We ran VASP (mBJ) on an AlGaAs2 region 1.1 µm thick with a doping level of 1 × 10¹⁵ cm⁻³ and found that its reverse bias at breakdown is 45.4 V, its electron drift velocity at breakdown is 0.521 10⁷ cm/s and its electric field at αp = 10⁴ cm⁻¹ is 0.456 MV/cm. When CsCo3O6 in P-31m is calculated with r2SCAN+U, the volume is 14.5 Å3/atom. When a H interstitial in TlGeIO6 in P312 is calculated with r2SCAN, against HSE06's band edges, the depth of the defect's deepest level from the nearer band edge is 1.04 eV, the Hi donor level below the CBM is 1.04 eV and the acceptor CTL w.r.t. VBM is 1.96 eV. We ran DFT (r2SCAN) on InSbO4 (indium antimonate) in P2/c and found that its volumetric mass density is 6.89 g cm⁻³, its signed distance to the hull of all other phases (positive above) is 10 meV/atom and its cohesive energy is 4.43 eV atom⁻¹. Experimentally, InSbO4 (monoclinic) has a density of 6.89 g/cm³. When the (0001) surface of Li2ZrI6 in R-3 is calculated with HSE06, with the vacuum from r2SCAN+rVV10, the HSE06 ionisation potential (IP) is 6.81 eV and the EA (HSE06) is 4.24 eV. We ran VASP (PBEsol with hybrid band edges) on CuBr grown at 200 °C (anion share 1) with Li at a doping level of 10^15.1 cm⁻³ (remark: a lower limit) and found that its decimal logarithm of the solubility in atoms per cubic centimetre is 21.50. We ran VASP (PBEsol, Makov-Payne) on 4-fold coordinated vacancy with a neighboring La atom in HfO2 at a relative chemical potential Δμ(O) of −4.15 eV and found that its trap depth of the first electron is 1.51 eV and its E_rel (first electron) is 0.984 eV. When Cu4ZrS4 in P-42m is calculated with HSE06+D3, the formation energy per atom is -0.64 eV atom⁻¹.